Task: estimate the DFT-PBEsol result for ordered Mg0.6Zn0.4Se (space group No. 166).
Answer: enthalpy of formation -0.90 eV atom⁻¹

Q: What does DFT-PBEsol give for ordered Sn2PbSe0.5Te2.5 (space group No. 156)?
A: The enthalpy of formation is -0.34 eV atom⁻¹.

Q: What does DFT-r2SCAN give for Nb4B2SnSe (space group P-6m2)?
A: The enthalpy of formation is -0.67 eV atom⁻¹.

Task: estimate the DFT (LDA) result for Nb3Ni2 (space group I4/mmm) (remark: doubtful: it includes the strain energy of another functional's geometry).
Answer: enthalpy of formation -0.11 eV atom⁻¹

Task: estimate the r2SCAN+D3(BJ)-ATM result for CsAuTeSe2 (space group No. 15).
Answer: enthalpy of formation -0.57 eV atom⁻¹

Q: What does DFT-r2SCAN give for CsTlTeSe4 (space group Cm)?
A: The enthalpy of formation is -0.49 eV atom⁻¹.

Task: estimate the vdW-DF-cx result for TaPdGeSi (space group No. 31) (remark: doubtful: it includes the strain energy of another functional's geometry).
Answer: enthalpy of formation -0.26 eV atom⁻¹

Q: What does DFT-PBEsol give for ordered Mg0.25Zn0.75Se0.25Te0.5S0.25 (space group No. 6)?
A: The enthalpy of formation is -0.61 eV atom⁻¹.

Q: What does TM give for BaSrZnWO6 (space group F-43m)?
A: The enthalpy of formation is -2.55 eV atom⁻¹.

Task: estimate the SOGGA11 result for NbTiGe (space group No. 139).
Answer: enthalpy of formation -0.56 eV atom⁻¹

Task: estimate the DFT-r2SCAN result for Cu2NiPt (space group No. 123).
Answer: enthalpy of formation -0.07 eV atom⁻¹

Task: estimate the SCAN result for Au2CaGeSe2Te2 (space group C2) (remark: doubtful: it includes the strain energy of another functional's geometry).
Answer: enthalpy of formation -0.56 eV atom⁻¹

Q: What does TPSS give for HfZr2Ir6Pt3 (space group No. 12) (remark: doubtful: it includes the strain energy of another functional's geometry)?
A: The enthalpy of formation is -0.87 eV atom⁻¹.

Q: What does DFT (LDA) give for PbGe5SiC (space group Pmm2) (remark: doubtful: it includes the strain energy of another functional's geometry)?
A: The enthalpy of formation is 0.38 eV atom⁻¹.

Q: What does DFT-r2SCAN give for VWN (space group No. 74)?
A: The enthalpy of formation is -0.61 eV atom⁻¹.

Q: What does RPA@r2SCAN give for HfTaNiSi3 (space group No. 38)?
A: The enthalpy of formation is -0.38 eV atom⁻¹.